Crystal, Space group, Case, Functional, Mean distance from the Co site to its 4 nearest neighbours [Å]
Co1 Cu1 Li4 O4, #10, -, GGA-PBE, 1.897
C4 Co4 Sr1 Y1, #22, keeping the SrYIr₄C₄ lattice, GGA-PBEsol, 2.054